Computed values

Calculations on the attack of OH⁻, accompanied by N(CH3)4⁺, that cleaves the Si–Ge bond of SiH2(GeH3)-GeH3 (a molecular model of SiGe) in water (3 further explicit waters, etchant at 1 mol/L, its parts already together, associative path) with LC-ωPBE-D3(BJ)/SMD//B3LYP-D4 (remark: this method missed its lab check; no saddle was found, so a constrained structure stands in for it) yield a Gibbs energy of the second transition state relative to the separated reactants (Si-Ge breaks, 25 °C) of 45.2 kJ/mol.
With transition-state theory with Eckart tunneling on PBE0-D3(BJ)//ωB97X-D3(BJ), we obtain for the abstraction SiCl4(g) + H(g) → SiCl3(g) + HCl(g) a log10 of the rate constant in cm³ molecule⁻¹ s⁻¹ (100 °C, high-pressure limit) of -18.9, a log10 of the rate constant in cm³ molecule⁻¹ s⁻¹ (200 °C, high-pressure limit) of -17.0, a log10 of the rate constant in cm³ molecule⁻¹ s⁻¹ (300 °C, high-pressure limit) of -15.8 and a log10 of the rate constant in cm³ molecule⁻¹ s⁻¹ (400 °C, high-pressure limit) of -14.9.
With PBE0-D3(BJ)/SMD//B3LYP-D4 with 12 explicit outer waters, we obtain for the aqueous equilibrium [MoO4]²⁻ + C2H4O2 ⇌ [MoO3(C2H3O2)(OH)]²⁻ (ligand, in any protonation state: acetate) (remark: not checked against measurements, and ωB97M-V/SMD's mean absolute error on binding constants is 1.8 log units; a species often fell apart among outer waters) a log10 of the equilibrium constant at 25 °C of -3.8.
With scalar-relativistic PBE0, we obtain for an isolated pair of neutral Si and Pb atoms (lowest electronic state found, head-on collision, by centre-of-mass energy) (remark: not checked against measurements) a distance of closest approach (at 300 eV) of 0.835 Å, a distance of closest approach (at 1000 eV) of 0.591 Å and a distance of closest approach (at 3000 eV) of 0.4113 Å.